Q: What does r2SCAN+rVV10 give for the etch step (*O)2SiF2 + F(g) → (*O)SiF3 + *O• (F• breaking the Si-O back bond, from the Si side; once the site has reacted with 1 HF) on am-SiO2 with 4.1 F per nm² of surface (four-coordinate silicon site, initial bond distances 1.56 and 1.57 Å to fluorine, 1.60 and 1.60 Å to oxygen, 1.45 nm² cell) (remark: this method missed its lab check on barriers; no saddle was found; one patch of a glass that a learned potential made; one site of one small amorphous model; semilocal DFT tends to lower or remove radicals' barriers; the barrier from the intact adsorbed state is unknown; the surface is metastable, as it has a lower form)?
A: The activation energy from the initial state is 0.00 eV.